Calculated properties

ordered MgS<sub>0.5</sub>Te<sub>0.5</sub> (Cm, No. 8) | PET-OMat-S (machine-learned potential) | volume: 28.2 A^3/atom
ordered Ga<sub>0.5</sub>Al<sub>0.5</sub>N (R3m, No. 160), (0001) in-plane biaxial strain of +2% | PET-MAD-S 1.6 (machine-learned potential) | volume: 11.3 A^3/atom